{"compound": "TiMoS₂Te₂", "space_group": "P6̄m2", "system": "+0.5% biaxial strain in the (0001) plane", "method": "DFT (LDA)", "D(E) averaged from about 0.2 eV below to about 0.2 eV above EF [states/eV per atom]": 0.677, "elastic strain energy [meV/atom]": 0.387, "average in-plane stress (tensile positive) [GPa]": 0.553}
{"compound": "MnCoPt₃Ni₃", "space_group": "P4̄m2", "system": "-1.5% biaxial strain in the (001) plane", "method": "WC", "D(E) averaged from about 0.2 eV below to about 0.2 eV above EF [states/eV per atom]": 1.304, "spin polarisation of the electronic states near the Fermi level [%]": -49.96, "highest spin moment of any atom [μ_B]": 3.005}